Simulation summary

With rigid-ion Morse (force field), we obtain for tetragonal SnTiBa2O6 (P4/mmm) (P4/mmm-type order, 67% pairs of dissimilar atoms) a relative energy vs. Fm-3m ordering of 2.900 meV/atom.

Calculations on cubic BiAgSr2 (Pm-3m) with PBEsol0 (remark: doubtful: it includes the strain energy of another functional's geometry) yield a relative energy vs. Fm-3m ordering of 45.08 meV/atom.

With BEEF-vdW, we obtain for tetragonal GaCo2V (P4/mmm) (P4/mmm-type order, 33% pairs of dissimilar atoms) (remark: doubtful: it includes the strain energy of another functional's geometry) a relative energy vs. Fm-3m ordering of 71.03 meV/atom.

Calculations on tetragonal CrUBa2O6 (P4/mmm) (P4/mmm-type order, 67% pairs of dissimilar atoms) with M06-SX (remark: doubtful: it includes the strain energy of another functional's geometry) yield a relative energy vs. Fm-3m ordering of 69.37 meV/atom.

With DFT (PBEsol), we obtain for tetragonal YKCs2Br6 (P4/mmm) (P4/mmm-type order, 67% pairs of dissimilar atoms) a relative energy vs. Fm-3m ordering of 44.58 meV/atom.

With MS-B86bl, we obtain for tetragonal Ir2ScHf (P4_2/mmc) (remark: doubtful: it includes the strain energy of another functional's geometry) a relative energy vs. Fm-3m ordering of 3.771 meV/atom.

Calculations on tetragonal SnCo2Sc (P4/mmm) (P4/mmm-type order, 67% pairs of dissimilar atoms) with DFT-LDA (remark: doubtful) yield a relative energy vs. Fm-3m ordering of 101.8 meV/atom.

Calculations on Ba2MgMoO6 (P4/mmm) (P4/mmm order with 67% unlike pairs) with HSE06 hybrid DFT (remark: doubtful: it includes the strain energy of another functional's geometry) yield a relative energy vs. Fm-3m ordering of 89.07 meV/atom.

With PET-OMAD-S (machine-learned potential), we obtain for tetragonal GaHgIr2 (P4/mmm) a relative energy vs. Fm-3m ordering of -147.7 meV/atom.

Calculations on tetragonal TiZrHf6N2 (P4/mmm) (P4/mmm-type order, 67% pairs of dissimilar atoms) with HSE03 (remark: doubtful: it includes the strain energy of another functional's geometry) yield a relative energy vs. Fm-3m ordering of -5.373 meV/atom.

Calculations on tetragonal RuScNa2O6 (P4/mmm) (P4/mmm-type order, 67% pairs of dissimilar atoms) with rev-vdW-DF2 (remark: doubtful: it includes the strain energy of another functional's geometry) yield a relative energy vs. Fm-3m ordering of 64.43 meV/atom.

Calculations on tetragonal NbHfF6 (P4/mmm) (P4/mmm-type order, 33% pairs of dissimilar atoms) with MACE-MPA-0 (machine-learned potential) yield a relative energy vs. Fm-3m ordering of 29.34 meV/atom.

Calculations on K2ZrPoO6 (P4/mmm) (P4/mmm order with 67% unlike pairs) with RPA@r2SCAN yield a relative energy vs. Fm-3m ordering of 46.11 meV/atom.

With AM05+SOC, we obtain for tetragonal InLi2Ce (P4/mmm) (P4/mmm-type order, 67% pairs of dissimilar atoms) (remark: doubtful: it includes the strain energy of another functional's geometry) a relative energy vs. Fm-3m ordering of 214.6 meV/atom.

Calculations on tetragonal TiHfPb2O6 (P4/mmm) (P4/mmm-type order, 67% pairs of dissimilar atoms) with vdW-DF3-opt2 (remark: doubtful: it includes the strain energy of another functional's geometry) yield a relative energy vs. Fm-3m ordering of 10.48 meV/atom.

Calculations on cubic HgSr2Ge (Pm-3m) with DFT (PBEsol) (remark: doubtful) yield a relative energy vs. Fm-3m ordering of 44.76 meV/atom.

With vdW-DF-C09, we obtain for cubic In2PdRh (Pm-3m) (remark: doubtful: it includes the strain energy of another functional's geometry) a relative energy vs. Fm-3m ordering of -9.704 meV/atom.

Calculations on Fe6PtNi (P4/mmm) (P4/mmm order with 33% unlike pairs) with MS-B86bl (remark: doubtful: it includes the strain energy of another functional's geometry) yield a relative energy vs. Fm-3m ordering of -49.57 meV/atom.

With HSE06 hybrid DFT, we obtain for tetragonal BiInBa2O6 (P4/mmm) (P4/mmm-type order, 33% pairs of dissimilar atoms) (remark: doubtful: it includes the strain energy of another functional's geometry) a relative energy vs. Fm-3m ordering of 28.90 meV/atom.

With TM, we obtain for tetragonal AlTaK2O6 (P4/mmm) (P4/mmm-type order, 67% pairs of dissimilar atoms) (remark: doubtful: it includes the strain energy of another functional's geometry) a relative energy vs. Fm-3m ordering of 18.77 meV/atom.

Calculations on tetragonal ScIrBa2O6 (P4/mmm) (P4/mmm-type order, 67% pairs of dissimilar atoms) with TM (remark: doubtful: it includes the strain energy of another functional's geometry) yield a relative energy vs. Fm-3m ordering of 64.27 meV/atom.

With WC, we obtain for Rh2AgGe (Pm-3m) (remark: doubtful: it includes the strain energy of another functional's geometry) a relative energy vs. Fm-3m ordering of -35.74 meV/atom.

Calculations on RuCuZn2 (P4/mmm) with rMS-RPBEl (remark: doubtful: it includes the strain energy of another functional's geometry) yield a relative energy vs. Fm-3m ordering of 4.033 meV/atom.

With RPA@r2SCAN, we obtain for tetragonal AlCrF6 (P4/mmm) (P4/mmm-type order, 67% pairs of dissimilar atoms) a relative energy vs. Fm-3m ordering of 9.635 meV/atom.